Within PBEsol+DMFT, TaNbRu (space group No. 42) is found to have a largest persistent d-electron local moment in the paramagnet of 0.146 μB, a maximum instantaneous local moment of a d shell of 1.724 μB and a quasiparticle mass enhancement of 1.135.
CaIrGa<sub>3</sub> (space group No. 107) was studied in PET-OMat-S (machine-learned potential) (remark: without LO-TO splitting), where its ω<sub>max</sub>(Γ) equals 218 cm-1.
Ti<sub>3</sub>Te (space group No. 223) was studied in r²SCAN+rVV10, where its theoretical bandgap energy equals 0.0 eV.
Within HSE06 hybrid DFT, Cd6TiO8 (space group Fm-3m) is found to have a theoretical bandgap energy of 1.4 eV.
MnFe<sub>2</sub>Co<sub>3</sub> (space group No. 123) (-1.2% (110) biaxial strain) was studied in r2SCAN meta-GGA, where its lattice parameter along the a axis equals 2.834 Å, its lattice parameter c equals 8.453 Å, its calculated density equals 8.400 g/cc, its average nearest-neighbor distance ⟨d<sub>NN</sub>⟩ equals 2.416 Å, its shortest Co nearest-neighbour distance equals 2.397 Å and its longest Co–neighbour distance in the first coordination sphere equals 2.951 Å.
CoInO4 (space group P21/c) was studied in r2SCAN meta-GGA, where its average of the 6 shortest interatomic distances from the Co site equals 1.852 Å.
Within r2SCAN meta-GGA, NiPt<sub>3</sub> (space group No. 47) (remark: doubtful: the result may have an error that comes from the set-up or the analysis) is found to have a softest optical mode frequency at q = 0 (negative if unstable) of -194.8 cm-1.
Within DFT (PBEsol), Hf<sub>2</sub>ZnN (space group No. 166) is found to have a bulk modulus B of 153 GPa.
Within DFT (PBEsol), Cu<sub>2</sub>Sc<sub>2</sub>SO<sub>3</sub> (space group No. 8) (remark: without LO-TO splitting) is found to have an ω<sub>max</sub>(Γ) of 621 cm-1.
Within DFT (PBEsol), GaBP<sub>2</sub> (space group No. 115) (uniaxial [001] strain of +0.5%) is found to have an E<sub>strained</sub> − E<sub>unstrained</sub> of 0.218 meV per atom and a uniaxial normal stress (compression negative) of 0.949 GPa.
Within PET-OMAD-S (machine-learned potential), SrPd2Sb (space group R-3m) is found to have a G<sub>VRH</sub> of 30.91 GPa, a Young's modulus (Voigt–Reuss–Hill average) of 79.30 GPa, a C<sub>11</sub> of 151.4 GPa, a C<sub>12</sub> of 58.25 GPa, a C<sub>13</sub> of 22.80 GPa and a C<sub>33</sub> of 78.95 GPa.
Within PET-OMat-S (machine-learned potential), MgAlPSe (space group No. 160) is found to have a G<sub>VRH</sub> of 29.07 GPa, a Young's modulus (Voigt–Reuss–Hill average) of 75.13 GPa, a C<sub>11</sub> of 106.5 GPa, a C<sub>12</sub> of 38.89 GPa, a C<sub>13</sub> of 33.21 GPa and a C<sub>33</sub> of 119.3 GPa.
CaCuPtSi2 (space group I-4m2) was studied in HSE12, where its N(E) within ~0.2 eV of E<sub>F</sub> equals 0.325 states/eV per atom.
Within DFT (PBEsol), Si<sub>4</sub>C<sub>3</sub>Ge (space group No. 215) (under 1.5 GPa) (remark: metallic, and in good metals electrons carry most of the heat; the lattice part leaves out scattering by electrons, so may be too high) is found to have a softest optical mode frequency at q = 0 (negative if unstable) of 196.0 cm-1, an average lattice thermal conductivity at room temperature of 70.54 W m-1 K-1 and a Tr(κ<sub>L</sub>)/3 at room temperature with zero isotopic mass variance of 82.63 W m-1 K-1.
NiCuPb<sub>2</sub> (space group No. 164) was studied in r2SCAN meta-GGA, where its softest optical mode frequency at q = 0 (negative if unstable) equals 86.80 cm-1.
CaMgAl (space group P-62m) was studied in HSE06 hybrid DFT (remark: doubtful), where its N(E) within ~0.2 eV of E<sub>F</sub> equals 0.446 states/eV per atom.